With r2SCAN+rVV10, we obtain for an orthorhombic CaSbS2Br(2 0 3) slab (space group Pnma) (remark: perhaps lowered by a distortion) a γ_surf of 0.36 J/m2. Calculations on an orthorhombic Hf3Ni4Ge4(1 2 1) slab (space group Immm) (nonmagnetic calculation) with DFT-r2SCAN yield a γ_surf of 1.63 J/m2. With DFT-PBEsol, we obtain for a tetragonal HfZr4C5(0 0 1) slab (space group I4/mmm) a γ_surf of 1.82 J/m2. With r2SCAN+rVV10, we obtain for a monoclinic Co2PdNb4Se12(4 0 -1) slab (space group C2/m) (nonmagnetic calculation) a γ_surf of 0.29 J/m2. Calculations on the (001) surface of CaP2O6 (space group P21/c) with DFT-r2SCAN yield a γ_surf of 0.53 J/m2. Calculations on the (110) surface of Ca2Au3As (space group Fmmm) with DFT-r2SCAN yield a γ_surf of 0.66 J/m2. With DFT-r2SCAN, we obtain for a tetragonal Ce2O2Te(0 0 1) slab (space group I4/mmm) (remark: may be polar) a γ_surf of 1.33 J/m2. Calculations on a cubic Ni7Si(3 3 1) slab (space group Fm-3m) with DFT-r2SCAN yield a γ_surf of 2.39 J/m2. With r2SCAN+rVV10, we obtain for a tetragonal Ba2HfO4(0 0 1) slab (space group I4/mmm) a γ_surf of 0.73 J/m2. Calculations on a cubic Y4As3(1 1 0) slab (space group I-43d) with r2SCAN+D4 yield a γ_surf of 1.16 J/m2. With DFT-r2SCAN, we obtain for an orthorhombic Al4SiC4(1 0 0) slab (space group Pnma) (remark: may be polar) a γ_surf of 2.06 J/m2. Calculations on an orthorhombic Zr2Se(0 1 0) slab (space group Pnnm) with DFT-r2SCAN yield a γ_surf of 1.39 J/m2.